Simulation summary

| compound | space group | functional | remark | result |
|---|---|---|---|---|
| RuMnScSi2 | I-4m2, No. 119 | PBEsol | - | C13 119.6 GPa; C33 273.4 GPa; C44 75.26 GPa; largest on-site spin moment 2.450 μB; Poisson's ratio (Voigt–Reuss–Hill average) 0.309; v_L (polycrystal) 6.712 km/s |
| Ti2FeSi2 | P4/mbm, No. 127 | PBEsol | - | C13 129.6 GPa; C33 263.8 GPa; C44 145.6 GPa; largest on-site spin moment 0.898 μB; Poisson's ratio (Voigt–Reuss–Hill average) 0.240; v_L (polycrystal) 7.973 km/s |
| V2FePt6 | P-62m | PBEsol | not the ground state | C13 162.3 GPa; C33 471.3 GPa; C44 68.33 GPa; largest on-site spin moment 2.793 μB; Poisson's ratio (Voigt–Reuss–Hill average) 0.337; v_L (polycrystal) 4.745 km/s |
| Al2InAg3Se6 | I-4, No. 82 | PBEsol | - | C13 51.69 GPa; C33 69.30 GPa; C44 21.65 GPa; Poisson's ratio (Voigt–Reuss–Hill average) 0.370 |